compound; symmetry; functional; result
BeCu2SnSe4; Ama2; PET-OMat-S (machine-learned potential); "shear modulus (Hill average) 19.01 GPa; Young's modulus (Hill average) 51.10 GPa; highest zone-centre vibration of the computed cell 507.8 cm⁻¹; energy relative to the I-4 order 59.34 meV/atom; Poisson's ratio (Hill average) 0.344; longitudinal speed of sound in a polycrystal 3.873 km/s"
Ti6VCrMn8; I4/mmm; PET-OMat-S (machine-learned potential); "shear modulus (Hill average) 69.08 GPa; Young's modulus (Hill average) 180.9 GPa; elastic constant C11 249.0 GPa; elastic constant C12 144.4 GPa; elastic constant C13 85.05 GPa; elastic constant C33 297.3 GPa"
Ag₈Fe; I4/mmm, #139; PET-OMat-S (machine-learned potential); "shear modulus (Hill average) 21.13 GPa; Young's modulus (Hill average) 58.54 GPa; elastic constant C11 120.8 GPa; elastic constant C12 55.08 GPa; elastic constant C13 79.25 GPa; elastic constant C33 96.09 GPa"
Ta₂CrSe₄; C2/m, #12; PET-OMat-S (machine-learned potential); "shear modulus (Hill average) 44.36 GPa; Young's modulus (Hill average) 109.5 GPa; Poisson's ratio (Hill average) 0.235; longitudinal speed of sound in a polycrystal 3.818 km/s; transverse speed of sound in a polycrystal 2.248 km/s; elastic Debye temperature 274.5 K"
InCr₆P; Pm3̄, #200; SevenNet-l3i5 (machine-learned potential); "shear modulus (Hill average) 78.36 GPa; Young's modulus (Hill average) 216.6 GPa; elastic constant C11 445.1 GPa; elastic constant C12 237.6 GPa; elastic constant C44 64.86 GPa; Poisson's ratio (Hill average) 0.382"
InMnTiC; P6₃mc, #186; SevenNet-0 (machine-learned potential); "shear modulus (Hill average) 44.51 GPa; Young's modulus (Hill average) 114.3 GPa; elastic constant C11 156.7 GPa; elastic constant C12 73.24 GPa; elastic constant C13 51.50 GPa; elastic constant C33 133.6 GPa"
SnZr₂SiO₈; Imm2, #44; SevenNet-0+D3(BJ) (machine-learned potential); "shear modulus (Hill average) 80.63 GPa; Young's modulus (Hill average) 213.4 GPa; Poisson's ratio (Hill average) 0.323; longitudinal speed of sound in a polycrystal 7.514 km/s; transverse speed of sound in a polycrystal 3.841 km/s; elastic Debye temperature 566.3 K"
Cu₃Pd₃PtFe; Pmm2, #25; EAM (force field); "shear modulus (Hill average) 47.76 GPa; Young's modulus (Hill average) 129.2 GPa; Poisson's ratio (Hill average) 0.352; longitudinal speed of sound in a polycrystal 4.188 km/s; transverse speed of sound in a polycrystal 2.002 km/s; elastic Debye temperature 283.2 K"